{"formula": "C_O + H near the interface of amorphous HfO2 on amorphous In3GaZn2O8", "case": "z = 6.4 Å into amorphous In3GaZn2O8, with z = 0 at interface 2", "xc": "r2SCAN", "remark": "one site in one model; shallow levels aren't counted; the passivant doesn't stay bonded at the defect; includes a wider rearrangement of the stack", "stable charge across the gap of amorphous In3GaZn2O8 [e]": 7}